Computed values

tetragonal ordered Zn0.5Hg0.5Cl2 (space group P-4m2) / HSE06@PBE / computed electronic band gap 3.57 eV
rhombohedral ordered AgTa0.5Nb0.5O3 (space group R-3) / HSE03 / computed electronic band gap 2.52 eV
hexagonal Be2LaN2Cl (space group P-6m2) / HSE06@PBE / computed electronic band gap 3.08 eV
Li2HfWSe6 (space group R3) / mBJ / computed electronic band gap 0.57 eV
ferroelectric sodium nitrite, -1% uniaxial strain along [010] / PBE+D3 / computed electronic band gap 2.45 eV; vs experiment: unstrained NaNO2 (Imm2): optical gap 3.14 eV (293 K)
α-germanium monosulfide, +2% uniaxial strain along [001] / LDA / computed electronic band gap 0.76 eV; vs experiment: unstrained GeS (Pnma): band gap 1.6 eV
tetragonal PtH4 (space group I41md), +2% biaxial strain in the (001) plane, other dimensions held / HSE06@PBE / computed electronic band gap 3.07 eV
cubic strontium hafnate (space group Pm-3m) / GW (G0W0 from PBE) / computed electronic band gap 5.60 eV; vs experiment: band gap 6.1 eV (cubic perovskite)
tetragonal BaSr2Sn3O9 (space group P4/mmm), +1.6% biaxial strain in the (001) plane, other dimensions held / PBEsol / computed electronic band gap 0.73 eV
Hg2STe (space group P4/nmm), at 3 GPa / r2SCAN+rVV10 / computed electronic band gap 0.00 eV
HfTi3O8 (space group Cmmm), +1% biaxial strain in the (001) plane, other dimensions held / HSE06 / computed electronic band gap 3.48 eV
C15 ZrV2 (space group Fd-3m) / TPSS / computed electronic band gap 0.00 eV; vs experiment: band gap 0 eV (a metal, no gap)
cubic Al4AsN3 (space group P-43m) / HSEsol (remark: doubtful: the step to a band edge, which was taken from another method's bands, may not hold here) / computed electronic band gap 0.00 eV
tetragonal ordered Ge0.5Si0.5O2 (space group I-4) / PBE+U / computed electronic band gap 4.83 eV
HfZrSnS6 (space group P3m1), +2% biaxial strain in the (0001) plane / HSE06@PBE / computed electronic band gap 1.76 eV
ordered Hg0.5Zn0.5Br2, freestanding sheet, on the lattice of CdZnBr4 / HSEsol / computed electronic band gap 3.04 eV
tetragonal ordered Ga0.5Al0.5N (space group P4/mmm) / HSE06@PBE / computed electronic band gap 2.35 eV
monoclinic Lu4O3S3 (space group Cm) / r2SCAN+D3(BJ) / computed electronic band gap 2.22 eV
trigonal ScGe2SbTe5 (space group P3m1), +1% biaxial strain in the (0001) plane / GLLB-SC / computed electronic band gap 0.68 eV
trigonal PbZnS2 (space group P3m1) / rev-vdW-DF2 / computed electronic band gap 0.78 eV
orthorhombic ordered Ta0.75Nb0.25W0.25Mo0.75 (space group Cmm2), +1% biaxial strain in the (001) plane, other dimensions held / AM05 / computed electronic band gap 0.00 eV
Ta2O5 (space group Pmmn) / r2SCAN / computed electronic band gap 2.86 eV; vs experiment: Ta2O5 (phase not stated): band gap 4.0 eV
hexagonal Sn3As4 (space group P63/m) / PBE / computed electronic band gap 0.00 eV
orthorhombic ordered Ta0.75Nb0.25C (space group Cmmm) / revPBE / computed electronic band gap 0.00 eV